PBEsol+SOC run on tetragonal NpPd2Si2 (100) (I4/mmm), 4.0 Å slab (remark: not the ground state; doubtful: differences from other cells or methods may come from unequal k-meshes, smearings or other settings) finished: net moment = 0.74 μB/atom
vdW-DF2 run on BiGaO3 (R-3), S substituting for O, 1 in 24 (remark: doubtful: it relaxed to a cell whose proportions differ from the given one's by over 8%) finished: substitution energy = 2.33 eV